Simulation summary

compound & case & theory & remark & ΔE between final and initial polarization states, E$_{final}$ − E$_{initial}$, with dopants kept on their original sites [meV per formula unit] & ½ΔP on switching, c-axis component [μC/cm2] \\
\hline
polar orthorhombic (Pca21) Hf0.5Zr0.5O2 with W on 6.25% of the cation sites and compensating vacancies on 3.12% of the cation sites & stress-free, one quasi-random Zr15Hf14W2O64 cell, uniform polarization reversal with the polar and spacer layers swapping roles & r2SCAN & not checked against measurements & 10.9 & 53.2 \\
polar orthorhombic (Pca21) ZrO2 with In on 6.25% of the cation sites and Nb on 6.25% of the cation sites & stress-free, one quasi-random Zr28In2Nb2O64 cell, uniform polarization reversal with the polar and spacer layers swapping roles & PBEsol & not checked against measurements & 1.5 & 54.3 \\
polar orthorhombic Hf$_{0.5}$Zr$_{0.5}$O$_2$ with Ti substituting for 6.25% of the cations & Hf$_{15}$Zr$_{15}$Ti$_2$O$_{64}$ SQS (one configuration), (111) film strained biaxially by +1%, collective polarization reversal with role reversal of polar and spacer layers & LDA & not checked against measurements & 0.0 & 54.3 \\
polar orthorhombic (Pca21) HfO2 with Ta on 3.12% of the cation sites and N on 1.56% of the anion sites & stress-free, one quasi-random Hf31TaO63N cell, uniform polarization reversal with the polar and spacer layers swapping roles & LDA & not checked against measurements & 5.5 & 57.4 \\
dysprosium-doped HfO$_2$ in the polar Pca2_1 phase, Dy on 6.25% of cation sites with compensating V_O on 1.56% of O sites & zero stress, single Hf$_{30}$Dy$_2$O$_{63}$ SQS cell, homogeneous polarization switching with polar and spacer layers interchanged & r2SCAN & not checked against measurements & 16.3 & 47.1 \\
polar orthorhombic ZrO$_2$ with Sn substituting for 6.25% of the cations & zero stress, single Zr$_{30}$Sn$_2$O$_{64}$ SQS cell, homogeneous polarization switching with polar and spacer layers interchanged & PBEsol & not checked against measurements & 0.0 & 52.3 \\
Ga,Nb-codoped polar orthorhombic Hf$_{0.5}$Zr$_{0.5}$O$_2$ (Pca2₁) with 12.5% Ga and 12.5% Nb on the cation sites & zero stress, single Hf$_{12}$Zr$_{12}$Ga$_4$Nb$_4$O$_{64}$ SQS cell, homogeneous polarization switching with polar and spacer layers interchanged & LDA & not checked against measurements & 12.4 & 48.3 \\
nickel-doped ZrO$_2$ in the polar Pca2_1 phase, Ni on 9.38% of cation sites with compensating V_O on 4.69% of O sites & unstressed, one Zr$_{29}$Ni$_3$O$_{61}$ SQS, uniform polarization inversion, polar → tetragonal → reversed polar & PBEsol & not checked against measurements & 9.5 & 40.4 \\
Y,Nb-codoped polar orthorhombic ZrO$_2$ (Pca2₁) with 6.25% Y and 6.25% Nb on the cation sites & unstressed, one Zr$_{28}$Y$_2$Nb$_2$O$_{64}$ SQS, uniform polarization inversion, polar → tetragonal → reversed polar & r2SCAN & not checked against measurements & -3.1 & 50.8 \\
strontium-doped HfO$_2$ in the polar Pca2_1 phase, Sr on 3.12% of cation sites with compensating V_O on 1.56% of O sites & Hf$_{31}$SrO$_{63}$ SQS (one configuration), (001) film strained biaxially by +3%, collective polarization reversal with role reversal of polar and spacer layers & LDA & not checked against measurements & 11.5 & 42.4 \\
Gd,Ta-codoped polar orthorhombic Hf$_{0.5}$Zr$_{0.5}$O$_2$ (Pca2₁) with 12.5% Gd and 12.5% Ta on the cation sites & zero stress, single Hf$_{12}$Zr$_{12}$Gd$_4$Ta$_4$O$_{64}$ SQS cell, homogeneous polarization switching with polar and spacer layers interchanged & LDA & not checked against measurements & -9.3 & 55.4 \\
polar orthorhombic ZrO$_2$ with Ti substituting for 6.25% of the cations & zero stress, single Zr$_{30}$Ti$_2$O$_{64}$ SQS cell, homogeneous polarization switching with polar and spacer layers interchanged & LDA & not checked against measurements & 0.0 & 56.7 \\
polar orthorhombic ZrO$_2$ with Si substituting for 6.25% of the cations & Zr$_{30}$Si$_2$O$_{64}$ SQS (one configuration), (001) film strained biaxially by -2%, collective polarization reversal with role reversal of polar and spacer layers & r2SCAN+rVV10 & not checked against measurements & -4.8 & 40.4 \\
polar orthorhombic Hf$_{0.5}$Zr$_{0.5}$O$_2$ with Ti substituting for 6.25% of the cations & zero stress, single Hf$_{15}$Zr$_{15}$Ti$_2$O$_{64}$ SQS cell, homogeneous polarization switching with polar and spacer layers interchanged & LDA & not checked against measurements & -0.1 & 57.2 \\
Y,Ta-codoped polar orthorhombic Hf$_{0.5}$Zr$_{0.5}$O$_2$ (Pca2₁) with 12.5% Y and 12.5% Ta on the cation sites & zero stress, single Hf$_{12}$Zr$_{12}$Y$_4$Ta$_4$O$_{64}$ SQS cell, homogeneous polarization switching with polar and spacer layers interchanged & PBEsol & not checked against measurements & -7.4 & 53.2 \\
La–Y co-doped polar o-phase Hf$_{0.5}$Zr$_{0.5}$O$_2$ (Pca2_1) with La on 3.12% and Y on 3.12% of cation sites, compensated by vacancies on 1.56% of O sites & zero stress, single Hf$_{15}$Zr$_{15}$LaYO$_{63}$ SQS cell, homogeneous polarization switching with polar and spacer layers interchanged & LDA & not checked against measurements & 19.3 & 50.5 \\